[DFT (LDA)] WGeSi (space group I4mm): density of electronic states g(E) within roughly 0.2 eV on either side of the Fermi level = 0.152 states/eV per atom, Fermi velocity averaged over the Fermi surface = 5.088 10⁵ m/s